η2-CuAl(001) (Al/Cu-terminated, axes b < c < a) with a C₂H₅ adlayer, lateral cell area: 1.23 nm² / optB88-vdW//rev-vdW-DF2 (remark: not checked against measurements; the surface itself rearranges; a forced packing, past saturation) / average formation energy per adsorbed species at 8.9 per square nanometre, relative to CH₄ and H₂ in the gas phase: 1.43 eV